Computed values

HSE06 on r2SCAN geometries predicts that a Zn atom (bonded to 4 O; to 5 O without the defect; 2.43 Å from the defect) at an O vacancy with one H 2.4 Å away (charge -1; as H on metal; the missing O was bonded to 2 In and 2 Zn; the metals nearest to the vacant site are In at 1.8 Å, Zn at 2.2 Å, In at 2.4 Å, Zn at 2.4 Å and Zn at 3.5 Å) in amorphous In-Zn oxide (In:Zn = 1:2) (remark: such values missed their lab check; a learned potential made the glass; it may ionize in a larger cell; metals trap two of the electrons, and in HSE06 such forms are almost never as stable as charge +1) has a QCC C_Q for Zn-67 of -27.2 MHz.
LAK on r2SCAN geometries predicts that a Zn atom (bonded to 3 O; to 4 O without the defect; 2.73 Å from the defect) at an O vacancy holding one H (charge -1; as H on metal; the missing O was bonded to 1 Ga and 3 Zn; nearest metals Ga at 1.6 Å, Zn at 1.8 Å, Zn at 2.1 Å, Zn at 2.7 Å and Ga at 3.2 Å) in a-Ga-Zn-O (cation ratio Ga:Zn = 1:5) (remark: such values missed their lab check; a learned potential made the glass; metals trap two of the electrons, and in HSE06 such forms are almost never as stable as charge +1) has a QCC C_Q for Zn-67 of 59.0 MHz.
r2SCAN predicts that a Zn atom (bonded to 4 O at 1.85 to 2.06 Å) in amorphous indium gallium zinc oxide with an atomic ratio of In:Ga:Zn = 2:1:3 (pristine, quenched model 6) (remark: such values missed their lab check; a learned potential made the glass) has a QCC C_Q for Zn-67 of -28.6 MHz and an asymmetry parameter η of the electric field gradient tensor of 0.47.
HSE06 on r2SCAN geometries predicts that a Zn atom (bonded to 4 O at 1.91 to 2.31 Å) in a-Ga-Zn-O (cation ratio Ga:Zn = 1:1) (pristine, quenched model 3) (remark: such values missed their lab check; a learned potential made the glass) has a QCC C_Q for Zn-67 of 37.3 MHz.
HSE06 on r2SCAN geometries predicts that a Zn atom (bonded to 5 O at 1.94 to 2.19 Å) in a-Ga-Zn-O (cation ratio Ga:Zn = 1:2) (pristine, quenched model 3) (remark: such values missed their lab check; a learned potential made the glass) has a QCC C_Q for Zn-67 of 25.2 MHz.